Calculated properties

According to DFT (PBEsol), orthorhombic Fe6CoNi in Amm2 (ε_biax = +0.5% in the (001) plane) has an a of 2.824 Å, a unit-cell edge length b of 7.954 Å, a unit-cell edge length c of 7.886 Å, a mass density of 8.488 g/cm3, an average distance from each atom to its closest neighbor of 2.407 Å and a shortest Ni nearest-neighbour distance of 2.414 Å.